{"compound": "Y5Co2Te2", "space_group": "Cmcm", "method": "DFT-r2SCAN", "computed energy band gap [eV]": 0.0}
{"compound": "PrMg2PdSb", "space_group": "I4/mmm", "method": "DFT-r2SCAN", "average volume per atom [Å³ per atom]": 23}
{"compound": "P2O2NH7", "space_group": "P1", "method": "r²SCAN+D4", "average volume per atom [Å³ per atom]": 11}
{"compound": "MnCo2Ga2", "space_group": "P-3m1", "method": "DFT-PBE", "ΔH_f [eV/atom]": -0.1}
{"compound": "Sr(OH)I", "space_group": "Pnma", "method": "r²SCAN+rVV10", "density ρ [g/cm³]": 4.43, "energy relative to competing phases [meV atom⁻¹]": -77, "E_coh per atom [eV/atom]": 4.21}
{"compound": "Rh2MnGe", "space_group": "I4/mmm", "method": "DFT-PBE", "computed energy band gap [eV]": 0.0}
{"compound": "LiMnVI6", "space_group": "P312", "method": "r²SCAN+U+rVV10", "density ρ [g/cm³]": 4.95, "energy relative to competing phases [meV atom⁻¹]": 42}
{"compound": "HfClF3", "space_group": "Fmmm", "method": "r²SCAN+rVV10", "net magnetic moment μ [μB/atom]": 0.0}
{"compound": "Ba2BiRhN2", "space_group": "P4/mmm", "method": "r²SCAN+rVV10", "ΔH_f [eV/atom]": -0.6}
{"compound": "Cs2Ta3I6Cl3", "space_group": "R-3", "method": "rev-vdW-DF2", "average volume per atom [Å³ per atom]": 39}
{"compound": "Li2CoFe3O6", "space_group": "C2/m", "system": "transition: Curie", "method": "r²SCAN+U fit to orders", "Curie-Weiss temperature from energy mapping [K]": 0.0}
{"compound": "Cs2AlTaO5", "space_group": "P4/nmm", "method": "DFT-r2SCAN", "ΔH_f [eV/atom]": -2.6}
{"compound": "CuFe2Cr3S8", "space_group": "R-3m", "method": "DFT-r2SCAN", "ΔH_f [eV/atom]": -0.8}
{"compound": "MoMnSn4", "space_group": "I422", "method": "DFT-r2SCAN", "density ρ [g/cm³]": 8.31, "energy relative to competing phases [meV atom⁻¹]": 57, "E_coh per atom [eV/atom]": 3.61, "total DOS at the Fermi energy [per eV per atom]": 0.53}
{"compound": "HfTe", "space_group": "R-3m", "method": "r²SCAN+rVV10", "average volume per atom [Å³ per atom]": 27}
{"compound": "NpGa6", "space_group": "P4/nbm", "method": "DFT-PBE", "largest atom-resolved magnetic moment [μ_B]": 3.76, "saturation magnetization [T]": 0.00, "spin polarization ratio at the Fermi energy (absolute value) [%]": 0.0, "energy of the lowest non-ferromagnetic order relative to the ferromagnetic state [meV per magnetic atom]": -19}
{"compound": "TlBi(SeO3)2", "space_group": "P-3m1", "method": "DFT-HSE06", "computed energy band gap [eV]": 3.0}
{"compound": "NdMgAg2", "space_group": "R-3m", "method": "DFT-PBEsol", "average volume per atom [Å³ per atom]": 22}
{"compound": "SrCrRhO4", "space_group": "P21/m", "method": "r²SCAN+U", "ΔH_f [eV/atom]": -2.2}
{"compound": "BeTa2O6", "space_group": "P42/mnm", "method": "DFT-HSE06", "computed energy band gap [eV]": 4.1}
{"compound": "SmTl3", "space_group": "Pm-3m", "method": "DFT-r2SCAN", "remark": "4f levels left out", "computed energy band gap [eV]": 0.0}
{"compound": "RbGa3S5", "space_group": "I212121", "method": "DFT-PBE", "ΔH_f [eV/atom]": -0.8}
{"compound": "LiMg2AlF8", "space_group": "Cmm2", "method": "G₀W₀@r²SCAN, before the exciton", "computed QP gap E_g (G₀W₀, no e–h interaction) [eV]": 12.95}
{"compound": "MgVO2", "space_group": "R-3m", "method": "r²SCAN+rVV10", "ΔH_f [eV/atom]": -2.6}